Calculated properties

crystal & space group & theory & result \\
\hline
CdBeTe2 & P-4m2 & r²SCAN+rVV10 & electron density of states mass 0.34 m_e; effective density of conduction states at 300 K 4.9e+18 per cm³; distance to the next conduction band 0.38 eV; hole mass 0.44 m_e; hole density of states mass 1.0 m_e; effective density of valence states at 300 K 2.5e+19 per cm³ \\
BiMnO$_{6}$W & Cc, No. 9 & r²SCAN+U & electron density of states mass 2.2 m_e; effective density of conduction states at 300 K 8.2e+19 per cm³; distance to the next conduction band of its spin 0.14 eV; distance to the conduction bottom of the other spin 0.64 eV; hole mass 6.2 m_e; hole density of states mass 6.9 m_e \\
BaCdGeS4 & Fdd2 & r²SCAN+rVV10 & electron density of states mass 1.5 m_e; effective density of conduction states at 300 K 4.4e+19 per cm³; distance to the next conduction band 0.18 eV; hole mass 3.6 m_e; hole density of states mass 6.9 m_e; effective density of valence states at 300 K 4.5e+20 per cm³ \\
Cl$_{6}$K$_{2}$NpTl & P2$_{1}$/c, No. 14 & r²SCAN+rVV10 & electron density of states mass 14 m_e; effective density of conduction states at 300 K 1.3e+21 per cm³; distance to the next conduction band of its spin 0.00 eV; distance to the conduction bottom of the other spin 0.72 eV; hole mass 25 m_e; hole density of states mass 9.5 m_e \\
melilite-type Ba$_{2}$Ge$_{2}$MgO$_{7}$ & - & r2SCAN & electron density of states mass 0.42 m_e; effective density of conduction states at 300 K 6.8e+18 per cm³; distance to the next conduction band 1.78 eV; hole mass 11 m_e; hole density of states mass 17 m_e; effective density of valence states at 300 K 1.8e+21 per cm³ \\
Ag2MgTiS4 & I-4 & r2SCAN & electron density of states mass 1.9 m_e; effective density of conduction states at 300 K 6.3e+19 per cm³; distance to the next conduction band 0.07 eV; hole mass 1.3 m_e; hole density of states mass 3.1 m_e; effective density of valence states at 300 K 1.4e+20 per cm³ \\
AsBa$_{2}$InTe$_{5}$ & Cmc2$_{1}$, No. 36 & r²SCAN+rVV10 & electron density of states mass 1.3 m_e; effective density of conduction states at 300 K 3.9e+19 per cm³; distance to the next conduction band 0.00 eV; hole mass 0.59 m_e; hole density of states mass 1.8 m_e; effective density of valence states at 300 K 6e+19 per cm³ \\
Ag$_{3}$Ba$_{2}$S$_{6}$U & C2/m, No. 12 & r²SCAN+rVV10 & electron density of states mass 7.3 m_e; effective density of conduction states at 300 K 5e+20 per cm³; distance to the next conduction band of its spin 0.01 eV; hole mass 1.3 m_e; hole density of states mass 1.9 m_e; effective density of valence states at 300 K 6.5e+19 per cm³ \\